Calculations on LaYCu<sub>6</sub>Ga<sub>4</sub>Rh<sub>4</sub>O<sub>24</sub> in P2/m with DFT-r2SCAN yield a net spin moment of 0.00 Bohr magnetons per atom.